First-principles data

1. rhombohedral YIn2CrS6 (space group R3, no. 146): r2SCAN hole mass (in the ab plane) 3.6 m_e, hole mass (along c) 2.8 m_e
2. monoclinic Bi2MgO4 (space group C2/m, no. 12): r2SCAN hole mass (at 13° from the normal to the ab plane) 0.93 m_e, hole mass (at 13° from a) 2.6 m_e, hole mass (along b) 3.4 m_e
3. orthorhombic ScVCo2Sb2 (space group Pmn2_1, no. 31): r2SCAN hole mass (along a) 0.77 m_e, hole mass (along c) 1.5 m_e
4. hexagonal Ca2Ti3O8 (space group P6_3mc, no. 186): r2SCAN hole mass (in the ab plane) 5.2 m_e, hole mass (along c) 20 m_e
5. monoclinic LiAgSc2Se4 (space group P2/m, no. 10): r2SCAN hole mass (at 13° from a) 0.23 m_e, hole mass (along b) 0.54 m_e, hole mass (at 13° from the normal to the ab plane) 1.1 m_e
6. Li4Y3PuTe8 (space group R-3m): r²SCAN+rVV10 hole mass (in the ab plane) 0.37 m_e, hole mass (along c) 1.5 m_e
7. monoclinic CuFeIO6 (space group Pc, no. 7): r2SCAN hole mass (at 19° from the normal to the ab plane) 6.2 m_e, hole mass (at 19° from a) 8.0 m_e, hole mass (along b) 14 m_e
8. trigonal KZnRuCl6 (space group P312, no. 149): r²SCAN+rVV10 hole mass (in the ab plane) 11 m_e, hole mass (along c) 11 m_e